First-principles data

According to r²SCAN, the S-doped (11-21)[1-100] symmetric tilt GB in hcp Ru (one impurity atom per 0.84 nm²) (remark: not checked against measurements; the host has moments that may be an artifact) has an E(solute at its as-cleaved free-surface site) − E(solute on a substitutional site in bulk Ru) of -4.15 eV.